DFT results

| formula | symmetry | case | theory | remark | static permittivity | lab value |
|---|---|---|---|---|---|---|
| tetragonal zircon BiVO4 | I41/amd | -0.8% biaxial strain in the (001) plane | r²SCAN | - | 43.1 | unstrained BiVO4 (monoclinic scheelite): static permittivity = 68 (ceramic, at microwave frequency) |
| BeCd3Se4 | I-42m | - | N12 | doubtful | 10.8 | - |